Computed values

Q: What does GFN1-xTB (tight binding) give for Al4NP3 (Amm2)?
A: The G_VRH is 34.62 GPa, the isotropic Young's modulus in the Voigt–Reuss–Hill (VRH) scheme is 89.52 GPa, the Poisson's ratio (Voigt–Reuss–Hill average) is 0.293, the HV (empirical estimate) is 5.228 GPa, the polycrystalline P-wave velocity is 7.162 km/s and the aggregate shear-wave velocity VS is 3.876 km/s.

Q: What does PET-OMat-S+D3(BJ) (machine-learned potential) give for Al7GaP3As4Sb (Pm)?
A: The G_VRH is 39.34 GPa, the isotropic Young's modulus in the Voigt–Reuss–Hill (VRH) scheme is 100.2 GPa, the frequency of the highest optical mode at Γ in the computed cell is 435.9 cm⁻¹, the ΔH_mix relative to Ga8P3As4Sb (Pm) and Al8P3As4Sb (Pm) is 1.231 meV/atom, the Poisson's ratio (Voigt–Reuss–Hill average) is 0.274 and the HV (empirical estimate) is 5.940 GPa.